First-principles data

compound	system	method	electronic DOS in a window of about ±0.4 eV centered on the Fermi energy [states/eV per atom]
B1 TaC	C(i)^0 defect, supercell size: 32 atoms	optB88-vdW	0.290